| compound | symmetry | system | method | remark | result |
|---|---|---|---|---|---|
| gas-phase reaction AlH(CH3)F → Al(CH3)F + H | - | - | ωB97M(2)//PBE0-D3(BJ) | not checked against measurements | reaction enthalpy at 298 K 355.5 kJ mol⁻¹ |
| monoclinic (P21/c) Hf0.5Zr0.5O2 with Zn on 3.12% of the cation sites and compensating vacancies on 1.56% of the O sites | - | clamped to the polar phase's (001) plane at 0% biaxial strain, in its own lowest orientation, one quasi-random Zr16Hf15ZnO63 cell | DFT-PBEsol | not checked against measurements | average clamped static dielectric constant 19.3; static εzz at fixed strain, z along the film normal, the long axis along z and the twofold axis normal to z 16.3; ε∞ (mean) 5.11; lowest principal static κ at fixed strain 16.0; median principal value of the static relative permittivity tensor, constant strain 20.8; largest principal low-frequency dielectric constant, clamped (fixed strain) 21.2 |
| gaseous AlCl3(PMe3) | - | name: trichloro(trimethylphosphine)aluminium | ωB97M-V//ωB97X-D3(BJ) | - | energy of the relaxed cation relative to the cation at the neutral geometry -0.90 eV |
| amorphous Al2O3 with 7.2 OH per nm² | - | C atom (bonded to 2 H, C and Al; C-C 1.54 Å, C-Al 1.99 Å; one of 2 alike) of intact adsorbed AlEt3, coverage 0.90 per nm² | r²SCAN+rVV10 | one small patch, and a learned potential made the glass; the surface is metastable, as it has a lower form | bond distance R(C–H) 1.10 angstrom; height above the topmost non-hydrogen atom of the adsorbate-free surface 2.4 angstrom |
| bare Ru(0001) slab | - | tetrakis(dimethylamido)hafnium adsorbed on a full inhibitor layer of trimethylamine (bound by NMe3 → C3H8N* + ½ H2; 3.2 per nm²), less one molecule per cell,, surface cell area 1.57 nm² | transition-state theory on optB88-vdW//r²SCAN+rVV10 | not checked against measurements; with estimated vibrations | Arrhenius activation energy Ea,des for desorption of the intact molecule, T = 250 °C 1.07 eV; common logarithm of k_des in s⁻¹ for the molecularly adsorbed species leaving intact at 150 °C 6.4; common logarithm of k_des in s⁻¹ for the molecularly adsorbed species leaving intact at 250 °C 8.8; common logarithm of k_des in s⁻¹ for the molecularly adsorbed species leaving intact at 350 °C 10.4 |
| chlorine replacing one tantalum atom 3.7 Å below the nitrogen-terminated (10-11) face of ε-phase TaN | - | chlorine relaxes away from the ideal site | RPBE on rescaled rev-vdW-DF2 geometries | the same calculation in rev-vdW-DF2 missed its lab check on pure metals; metastable, as a structure with a displaced host atom lies over 1 eV lower | ΔE for host + HCl(g) → host with Cl replacing one Ta + ½ H2(g) + Ta(s) 7.50 eV |
| electron-induced ion-pair dissociation of gaseous SiH(SiH3)2 into SiH3⁺ and SiH3SiH⁻ | - | - | CCSD(T)//ωB97X-D3(BJ) | not checked against measurements | Eth (thermochemical, 0 K) 9.02 eV |
| an O vacancy with added N near the interface of amorphous HfO2 on amorphous In3GaZn2O8 | - | 2.9 Å into the amorphous In3GaZn2O8 from interface 1 | DFT-HSE06 | one site in one model; includes a wider rearrangement of the stack; its depth differs with its charge; this method missed its lab check | Fermi level above the amorphous In3GaZn2O8 VBM at which charge states +4 and +3 have equal formation energy 1.09 eV |
| InGaZnO4 | P2/m | Si-Si pair (SiGa–SiGa), Ga and Zn ordered in rows, charge +2, atom: O with 1 Si at 1.66 Å, 1 Ga at 2.01 Å and 1 Zn at 2.12 Å, 1.7 Å from the defect | PBEsol ΔSCF on r²SCAN geometries | such values missed their lab check | O 1s XPS chemical shift vs. the equivalent site in the defect-free crystal 1.28 eV; O 1s core-level shift with respect to the site-averaged pristine bulk value 1.54 eV |
| monoclinic HfO2 | - | Hf-site Cu (CuHf), charge 0, spin 1/2, about C1 symmetry, nucleus: O with 3 Hf at 2.07 to 2.15 Å, 2.66 Å from the atom with the most spin | DD-PBE0 on HSE06 geometries | a lower, rearranged state exists | isotropic hyperfine interaction with the oxygen-17 nucleus -5.26 MHz; oxygen-17 anisotropic hyperfine constant b, defined by A∥ = a + 2b -5.03 MHz; oxygen-17 quadrupole coupling constant (QCC) 1.11 MHz; spin-up minus spin-down electron count in the atom's Voronoi cell 0.027 electrons |
| Al(CH3)2Cl* → Al(CH3)Cl* + CH3* on Cu(111) | - | - | rev-vdW-DF2 | this method missed its lab check | forward activation barrier from the adsorbed reactant 0.48 eV; energy of the activated complex relative to the reactant in the gas phase -0.54 eV |
| unsupported ultrathin film of rutile-phase TiO2 (P42/mnm) consisting of 10 cation planes parallel to (001) | - | clean slab with optimized in-plane lattice vectors, areas as cleaved | r²SCAN on r²SCAN+rVV10 geometries | not checked against measurements | surface energy per unit area (mean of both faces) 1.4 J m-2; abs. face-to-face vacuum-level offset 0.00 eV |
| reaction HiPr-amd* → iPr-amd* + H* on Si-terminated CoSi2(111) | - | HiPr-amd: N,N'-diisopropylacetamidine, iPr-amd: N,N'-diisopropylacetamidinate | rev-vdW-DF2 | this method missed its lab check; the barrier may be too low, as DFT didn't follow the whole path | forward activation barrier from the adsorbed reactant 0.88 eV; energy of the activated complex relative to the reactant in the gas phase -0.68 eV |
| an isolated pair of neutral Br and Lu atoms | - | lowest electronic state found, the interaction energy over the bare nuclei's repulsion | scalar-relativistic r²SCAN | not checked against measurements | Coulomb screening function at an internuclear distance of 0.35 Å 0.0836; Coulomb screening function at an internuclear distance of 0.4 Å 0.0648; Coulomb screening function at an internuclear distance of 0.45 Å 0.0513; Coulomb screening function at an internuclear distance of 0.5 Å 0.0410; Coulomb screening function at an internuclear distance of 0.6 Å 0.0260; Coulomb screening function at an internuclear distance of 0.7 Å 0.0168 |
| Si(100)-p(2×2) (clean, buckled dimers) | - | C atom (bonded to 2 C and O) of intact adsorbed hexafluoroacetylacetone (enol), adsorbed at an areal density of 0.85/nm² | r²SCAN+rVV10 | - | d_min(C–C) 1.34 angstrom; longest C–C bond length 1.51 angstrom; bond distance R(C–O) 1.35 angstrom; height above the topmost non-hydrogen atom of the adsorbate-free surface 2.2 angstrom |
| ZrO2 (polar orthorhombic Pca2₁) doped with Gd on 6.25% of the cation sublattice and charge-balanced by vacancies on 1.56% of O sites | - | unstressed, disorder represented by a single Zr30Gd2O63 quasirandom cell | r²SCAN+rVV10 | not checked against measurements | ε∞ (mean) 4.98 |
| one Y atom on a free-standing 1H-MoS2 sheet with an isolated Mo vacancy | - | - | HSE06+rVV10 on r²SCAN+rVV10 geometries | not checked against measurements; a trap on the path costs more to leave; leaving the opening costs more; this method shows no barrier at that structure | Eb for penetration through the sheet, from the landing site -0.06 eV |
| [Ga(HO2)3(H2O)2] in aqueous solution | - | trigonal bipyramidal, singlet, ligand bound by 3 O, protonated at O ×3; ligand, in any protonation state: peroxide | ωB97M-V/SMD//B3LYP-D4 with 12 explicit outer waters | - | net intrinsic atomic orbital charge of the outer-sphere water molecules 0.10 e |
| Rh(acac)3 adsorbed on Rh(111) precovered with 0.6 acac per nm² | - | 1.57 nm² cell, acac: acetylacetonate | rev-vdW-DF2 | - | Bader charge on the adsorbate (net) -0.78 e; adsorption-induced work function change -1.19 eV; upper end of the adsorbate's harmonic vibrational spectrum 3110 cm-1 |
| Ge(001)-(2×1):H surface | - | band of the bend of H bonded to two Ge (mixed with the bend of GeH bonded to two Ge; the higher in wavenumber of 2 such; one mode per cell) at the reacting site after the step H* + H* → H2(g) (with both atoms from the first of two neighbouring top atoms that aren't dimerised (GeH-H and GeH-H); each site atom also has an outer H), 2.6 nm² surface cell | rev-vdW-DF2 | the product may have lower forms | harm. freq. 700 cm-1 |
| Mo(110) slab with a p(2×1) array of O adatoms in threefold-coordinated hollows (½ monolayer) | - | surface Mo atom (bonded to O and 10 Mo, and to N of the adsorbate; 1.1 Å below the adsorbate-free surface's top heavy atom; Mo-O 2.03 Å, Mo-Mo 2.64 to 3.18 Å, Mo-adsorbate N 2.00 Å) beside intact adsorbed NO, adsorbed at an areal density of 0.89/nm² | PBEsol ΔSCF on r²SCAN+rVV10 geometries | a bond of the surface opens | Mo 3d5/2 BE (vs. EF, one-point calibration to experiment) 228.02 eV; ΔEB(Mo 3d5/2) relative to the substrate line 0.12 eV |
| CoSi | P213 | free-standing 0.66 nm thick (100) film, 12 atomic layers, both faces Co/Si-terminated and cut 0.87 Å above the next Co/Si layer, with 5.2 N atoms/nm² adsorbed in an ordered layer on the top face, 300 K, current along the more conductive in-plane <100> axis | RPBE on rescaled r²SCAN geometries | not checked against measurements; functionals differ widely on its moments; very sensitive to the Fermi level | ballistic electrical conductance per unit width with a rigid -0.2 eV shift of the Fermi level 1.84 G₀/nm; ballistic electrical conductance per unit width with a rigid -0.1 eV shift of the Fermi level 1.74 G₀/nm; ballistic electrical conductance per unit width with a rigid +0.1 eV shift of the Fermi level 3.12 G₀/nm; ballistic electrical conductance per unit width with a rigid +0.2 eV shift of the Fermi level 2.87 G₀/nm |
| alpha-BeO | - | Be-site As (AsBe) | DD-RSH-CAM | the host's gap may be too wide | transition level ε(+3/+1) measured from the VBM 4.65 eV; transition level ε(+3/+1) measured down from the CBM 7.02 eV; transition level ε(+1/0) measured from the VBM 6.67 eV; donor ionization energy (+1/0) 5.00 eV; acceptor ionization energy (0/-1) 7.27 eV; transition level ε(0/-1) measured down from the CBM 4.40 eV |
| hydrogen-passivated Si0.5Ge0.5(100)-2×1 surface (one H on each dimer atom) | - | C atom (in C7H7O; bonded to H and 2 C; one of 5 alike) of reacted benzaldehyde (turned into C7H7O (with H from the slab, on Si)), adsorbed at an areal density of 0.82/nm² | PBEsol ΔSCF on r²SCAN+rVV10 geometries | its lab check passed, but had no case like this; one random arrangement of the alloy; other products may be lower | binding energy Eb of the carbon 1s level with respect to the vacuum level of the surface without adsorbates (calibrated to one measured line) 289.25 eV |